Simulation summary

Within PBE, Fe2SiO4 spinel (under biaxial strain of +3% in the (001) plane, other dimensions fixed) (remark: doubtful) is found to have an elastic strain energy of 21.35 meV atom⁻¹.

Within rev-vdW-DF2, CaGeCl4 (#129) is found to have a formation enthalpy of -1.59 eV atom⁻¹.

SrSnZr2O6 (P4/mmm) was studied in PBE, where its atomic volume equals 14.6 Å³/atom.

Within PBE, In3Ga2AlN6 (#8) (+3.6% shear, axes [001] and [010]) is found to have an average nearest-neighbor distance of 2.011 Å, a shortest Al–neighbor distance in the first coordination shell of 1.920 Å and a maximum first-shell bond length around aluminum of 1.990 Å.

Within SCAN, Hf2TiVO8 (#35) is found to have a max. atomic spin moment ms of 0.967 Bohr magnetons.

Within PBE+U, La3SnVO8 (Cmcm) is found to have a max. atomic spin moment ms of 0.000 Bohr magnetons.

Bi2RuTiO6 (#148) was studied in PBEsol (remark: doubtful: the gap is so narrow that the bands may be inverted), where its hole effective mass (harmonic mean over directions) equals 1.557 mₑ.

V2InC (#194) was studied in revPBE, where its N(E) within ~0.2 eV of EF equals 0.667 states/eV per atom.

LaBi2O4Cl (#123) was studied in PBEsol, where its atomic volume equals 17.4 Å³/atom.

KLiTa2O6 (#25) (+1.6% strain applied along the [010] axis) was studied in LDA, where its calculated Eg equals 1.99 eV.

Si2CGe (#122) ((001) plane strained biaxially by +1%) was studied in PBE0@PBE, where its calculated Eg equals 1.58 eV.

Within HSE06, a two-dimensional structure of Pb2SSe is found to have a calculated minimum direct band gap of 1.813 eV.

A two-dimensional structure of BiIn2SbTe6 (uniaxial Δa/a0 = +2% at fixed transverse dimensions, with a the shortest lattice vector) was studied in PBE (remark: doubtful), where its VBM depth below vacuum equals 5.22 eV.

Within GW (G₀W₀@PBE), smithsonite (ZnCO3) (R-3c) (+3% biaxial strain in the (10-10) plane) is found to have a calculated minimum direct band gap of 6.561 eV.

MnFePt3Ni3 (#115) ((001) plane strained biaxially by -1.5%) was studied in MACE-MPA-0 (machine-learned potential), where its atomic volume equals 13.1 Å³/atom.

Ti2P4S (#187) was studied in LDA (remark: doubtful: it includes the strain energy of another functional's geometry), where its formation enthalpy equals -0.13 eV atom⁻¹.